Computed values

At the GGA-PBEsol level, Zn<sub>3</sub>SeTe<sub>2</sub> (space group Cc) shows a bulk modulus of 55 GPa. According to PET-OMat-S (machine-learned potential), SrNi2Ge (space group R-3m) has a bulk modulus of 69 GPa. According to GGA-PBEsol, Ta2RuNiSi2 (space group R3m) has a bulk modulus of 204 GPa. At the PET-MAD-S 1.6 (machine-learned potential) level, MgRh3In2 (space group P4/mmm) shows a bulk modulus of 133 GPa.